First-principles data

Within GGA-PBEsol, BaAuGa2Si [I4mm] is found to have a B$_{0}$ of 71 GPa.
CdMg$_{2}$O$_{3}$ [P$\bar{3}$m1] was studied in r²SCAN, where its B$_{0}$ equals 160 GPa.
Within GGA-PBEsol, AuCa$_{2}$NSr [P4/mmm] is found to have a B$_{0}$ of 54 GPa.
Within SevenNet-0 (machine-learned potential), MgSiSr [P4$_{2}$/mmc] is found to have a B$_{0}$ of 42 GPa.
Within PET-OMAD-S (machine-learned potential), Ga$_{5}$InSb$_{6}$ [P31m] is found to have a B$_{0}$ of 47 GPa.
CrPt2Pd [P4/mmm] was studied in MACE-MPA-0 (machine-learned potential), where its B$_{0}$ equals 217 GPa.
Within GGA-PBEsol, Ti2CrMo3 [R-3m] is found to have a B$_{0}$ of 208 GPa.
In the lab, Si (Ia-3) shows a bulk modulus of 117 GPa (Si-III (bc8), pressure derivative fixed at 5, compression). silicon (Si) [Ia$\bar{3}$] was studied in r²SCAN, where its B$_{0}$ equals 93 GPa.
Within rev-vdW-DF2, AgBa$_{2}$ [I4/mmm] is found to have a B$_{0}$ of 16 GPa.
Within HSE, Cs2Mg2SnTe4 [C2/m] is found to have a B$_{0}$ of 19 GPa.
Within PET-MAD-S 1.6 (machine-learned potential), CuSb$_{2}$Sn [Cmmm] is found to have a B$_{0}$ of 64 GPa.
Within GGA-PBEsol, GeO$_{6}$Sn$_{2}$Sr [Imm2] (remark: doubtful: this method may have relaxed the cell to another structure than the given one) is found to have a B$_{0}$ of 127 GPa.
FrInTe2 [P63/mmc] was studied in PET-MAD-S 1.6 (machine-learned potential), where its B$_{0}$ equals 29 GPa.
ScAuGaAl4 [P4/mmm] was studied in GGA-PBEsol, where its B$_{0}$ equals 91 GPa.
Pb$_{6}$S$_{5}$ [C2/m] was studied in GGA-PBEsol, where its B$_{0}$ equals 45 GPa.
SnZr$_{2}$ [I4/mcm] was studied in GGA-PBEsol, where its B$_{0}$ equals 112 GPa.